First-principles data

crystal	symmetry	functional	result
ordered SrTe0.5Se2.5	P2_12_12, no. 18	r2SCAN+rVV10	energy above the convex hull 0.0 meV atom⁻¹; cohesive energy of the solid 3.71 eV/atom; ρ 5.35 g/cc; formation energy with SOC -1.214 eV/atom
Ca3NiIn3Si2	P-62m	r²SCAN	mean atomic volume 21.9 Å³ per atom